Calculated properties

| compound | space group | functional | MAE/V [MJ/m³] | magnetocrystalline energy [meV per magnetic atom] |
|---|---|---|---|---|
| AlFeMnMoV | R3m | r2SCAN+SOC | -0.46 | -0.066 |